First-principles data

At the r2SCAN ΔSCF level, Al-site As (AsAl) in α-alumina (R-3c) (charge +2, atom: Al with 6 O at 1.81 to 2.06 Å, 2.7 Å from the defect) (remark: such values missed their lab check, which had only other elements) shows an Al 2p core-level shift (CLS) referenced to the ideal bulk crystal of 1.10 eV, an initial-state component of the aluminum 2p XPS chemical shift, referenced to the defect-free host of 1.10 eV and a final-state term of the Al 2p CLS (referenced to the defect-free bulk) of 0.00 eV.
According to LAK on r2SCAN geometries, c-Si (Fd-3m) at a substitutional Al doping level of 7.7×10²⁰ cm⁻³ (atomic fraction 1.56%) (periodic dopants in charge state q = 0, undoped lattice parameters from r2SCAN, w/o SOC) (remark: the same calculation in HSE06 missed its lab check) has a m_opt (pristine host, rigid-band model, equal hole density) of 0.380 m_0 and an unscreened plasmon energy of the undoped host at matched hole density in the rigid-band approximation (RBA) of 1.68 eV.